{"compound": "LaSb (lanthanum antimonide)", "space_group": "P4/mmm, no. 123", "system": "on the lattice of PuSb", "method": "OFR2", "DOS within ~0.2 eV of E_F [states/eV per atom]": 0.827, "average v_F [10⁵ m/s]": 3.375}
{"compound": "Ni2Cu3", "space_group": "Immm, no. 71", "method": "HISS", "remark": "doubtful: the cell isn't fully relaxed", "DOS within ~0.2 eV of E_F [states/eV per atom]": 0.227, "electron spin polarization in an energy window around E_F [%]": -8.26, "largest atomic spin magnetic moment [μ_B]": 0.968}
{"compound": "Ti2Co2In", "space_group": "P4/mbm, no. 127", "method": "DFT (PBEsol)", "DOS within ~0.2 eV of E_F [states/eV per atom]": 0.784}
{"compound": "EuF3 (europium trifluoride)", "space_group": "P6_3/m, no. 176", "method": "DFT (PBEsol)", "DOS within ~0.2 eV of E_F [states/eV per atom]": 2.344, "electron spin polarization in an energy window around E_F [%]": 100, "largest atomic spin magnetic moment [μ_B]": 5.918}